| compound | case | method | remark | vertical transition level relative to the valence band maximum of In0.5Ga0.5As, q = -1 → -2 [eV] | relaxation energy after the vertical transition from charge -1 to -2 [eV] | configuration coordinate displacement ΔQ for the -1/-2 transition [amu^½ Å] |
|---|---|---|---|---|---|---|
| Ga replacing As near the interface between an Al2O3 overlayer and In0.5Ga0.5As(110) | In0.5Ga0.5As side of interface 2 (lower (110) face, against Al2O3), 9.1 Å deep, coordinated by 2 Ga + 2 In | DFT-HSE06 | one site in one model; this method missed its lab check; includes rebonding | 0.86 | 0.34 | 9.3 |